Relaxed structures from a DFT study of the aqueous oxidation of the Si-H bond of SiH(GeH3)(OH)-H (a cluster model of SiGe) by H2O2; 3 further explicit waters, multistep oxidation

They can include metastable forms and fragments. Learned potentials proposed many of the starting structures.

The reactants' complex (1 Ge, 14 H, 6 O and 1 Si atoms, singlet), relaxed in B3LYP-D4 in a continuum of water:
22
pbc="F F F"
O 0.552 1.72 -0.606
Si -0.168 1.406 -2.071
Ge -1.16 -0.769 -2.198
H -1.204 2.432 -2.367
O -0.658 1.462 1.796
O 0.417 1.319 2.747
O -1.573 -1.016 1.747
O 2.175 0.184 0.969
O 0.767 -2.187 0.968
H 0.012 1.682 0.229
H 0.918 1.523 -3.075
H -1.737 -0.989 -3.615
H -2.318 -0.936 -1.192
H -0.128 -1.885 -1.935
H 1.355 -1.396 0.933
H 1.145 0.926 2.199
H -2.187 -1.1 1.001
H -0.754 -1.497 1.455
H 1.826 0.722 0.221
H 3.137 0.304 0.97
H -1.069 0.542 1.785
H 0.653 -2.448 0.04

The products' complex (1 Ge, 14 H, 6 O and 1 Si atoms, singlet), relaxed in B3LYP-D4 in a continuum of water:
22
pbc="F F F"
O 0.723 -2.092 -0.163
Si 0.432 -1.197 -1.515
Ge 2.214 0.363 -1.875
H -0.944 0.566 -1.051
O -1.13 0.681 2.114
O -0.999 -0.363 -1.415
O -0.801 2.045 -0.251
O 1.319 -0.55 1.966
O -2.613 -1.151 0.742
H 0.971 -1.579 0.655
H 0.266 -2.182 -2.607
H 3.552 -0.36 -2.143
H 2.409 1.255 -0.629
H 1.934 1.294 -3.075
H -1.762 0.015 1.737
H -1.527 1.001 2.937
H 0.114 2.359 -0.327
H -0.881 1.708 0.673
H 1.942 0.121 1.646
H 0.469 -0.063 2.101
H -2.15 -0.956 -0.105
H -3.54 -0.915 0.584

An intermediate (1 Ge, 14 H, 6 O and 1 Si atoms, singlet), relaxed in B3LYP-D4 in a continuum of water:
22
pbc="F F F"
O -2.28 -0.687 0.082
Si -1.057 0.245 1.021
Ge 0.544 -1.589 1.039
H -1.171 1.328 0.006
O 0.029 2.527 2.165
O 0.401 1.162 1.784
O 1.233 -0.068 -2.19
O 1.868 1.594 -0.418
O -1.197 -0.664 -2.339
H -2.501 -1.566 0.427
H -1.87 0.407 2.26
H 0.273 -2.614 -0.094
H 2.042 -1.212 0.919
H 0.433 -2.402 2.358
H -0.225 2.416 3.098
H 1.362 1.464 0.438
H 1.73 -0.88 -1.983
H 0.203 -0.321 -2.217
H 1.669 2.499 -0.706
H 1.457 0.637 -1.435
H -1.282 -1.53 -2.767
H -1.659 -0.749 -1.448

An intermediate (1 Ge, 14 H, 6 O and 1 Si atoms, singlet), relaxed in B3LYP-D4 in a continuum of water:
22
pbc="F F F"
O -0.559 0.659 -2.43
Si 1.142 0.295 -0.826
Ge 0.147 -1.88 -0.799
H 0.451 1.445 -0.212
O 2.323 -0.081 0.416
O 3.133 1.098 0.698
O 0.643 -0.455 2.626
O -1.85 0.441 1.797
O -2.647 1.047 -0.766
H -0.398 1.473 -2.931
H 1.993 0.651 -1.982
H 0.809 -2.797 0.25
H 0.311 -2.542 -2.183
H -1.359 -1.799 -0.485
H -0.948 0.127 2.055
H 4.001 0.832 0.342
H 1.33 -0.367 1.928
H 0.59 -1.407 2.799
H -2.33 0.815 0.143
H -2.035 1.182 2.394
H -3.372 0.429 -0.942
H -1.378 0.834 -1.891
